DFT results

Task: estimate the HSE result for C on Se's site in free-standing monolayer 2H-WSe2 (remark: such values missed their lab check).
Answer: (0/-1) CTL above the VBM 1.27 eV, (0/-1) CTL below the CBM 0.80 eV, position of the 0/-1 defect transition level relative to E_vac -4.20 eV, (-1/-2) CTL above the VBM 2.40 eV, (-1/-2) CTL below the CBM -0.32 eV and position of the -1/-2 defect transition level relative to E_vac -3.08 eV

Task: estimate the DD-r²SCAN result for Zn on Si's site in α-quartz SiO2 (space group P3221) (net spin 1 μB at charge -1 and 0 μB at charge -2).
Answer: (-1/-2) CTL above the VBM 5.02 eV and (-1/-2) CTL below the CBM 5.56 eV

Q: What does DD-RSH-CAM give for substitutional W on the Si site in sinoite (Si2ON2) (remark: spin-orbit coupling matters here, and is left out; less sure for a partly filled d or f shell; the host's gap may be too wide)?
A: The (+2/+1) CTL above the VBM is 2.28 eV, the (+2/+1) CTL below the CBM is 5.83 eV, the (+1/0) CTL above the VBM is 3.75 eV, the (+1/0) CTL below the CBM is 4.36 eV, the (0/-2) CTL above the VBM is 6.24 eV and the (0/-2) CTL below the CBM is 1.87 eV.

Q: What does HISS give for a vacancy–vacancy defect pair (V_N–V_Si) in β-Si3N4 (space group P6_3/m) (nitrogen site having 3 silicon neighbours, mean distance 1.73 Å, excess of spin-up over spin-down worth 1 μB at charge 0 and 0 μB at charge -1, charge -1 relaxed to a metastable form) (remark: this method missed its lab check)?
A: The (0/-1) CTL above the VBM is 2.21 eV and the (0/-1) CTL below the CBM is 4.42 eV.

Task: estimate the HSE result for interstitial As in YAG (Y3Al5O12) (space group Ia-3d) (remark: a lower state may be missing; an unsure finite-size correction; the host's gap may be too narrow; this method missed its lab check).
Answer: (+5/+3) CTL above the VBM 1.54 eV and (+5/+3) CTL below the CBM 4.75 eV

Q: What does r²SCAN+rVV10 + SOC give for Cu substitutional at the Pt site of freestanding single-layer 1T-PtSe2 (remark: such values missed their lab check)?
A: The (+1/0) CTL above the VBM is -0.27 eV, the (+1/0) CTL below the CBM is 1.67 eV, the position of the +1/0 defect transition level relative to E_vac is -6.02 eV, the (0/-1) CTL above the VBM is 0.75 eV, the (0/-1) CTL below the CBM is 0.65 eV and the position of the 0/-1 defect transition level relative to E_vac is -5.00 eV.

Task: estimate the r²SCAN result for Si on Hf's site next to interstitial O in HfZrO4 (space group Pc) (an ordered alloy, in its lowest form at each charge) (remark: not checked against measurements).
Answer: (+2/0) CTL above the VBM 0.43 eV, pressure coefficient of the (+2/0) charge transition level with respect to the valence band edge -15 meV/GPa and pressure coefficient of EC − ε(+2/0) 28 meV/GPa

Q: What does G₀W₀@r²SCAN + r²SCAN relaxation energies give for substitutional Cd on the Pb site in orthorhombic PbZrO3 (4h site, CN = 8 (O), d_avg = 2.73 Å) (remark: may be too deep; the host's gap is unsure; not converged with the cell's size; not checked against measurements)?
A: The (0/-2) CTL above the VBM is 3.24 eV.